Simulation summary

Calculations on a Hf-for-vanadium substitution in Cr3Si-type V3Pt (8.33% Hf) with DFT (PBEsol) yield a density of states within about 0.4 eV of the Fermi energy of 1.155 states/eV per atom.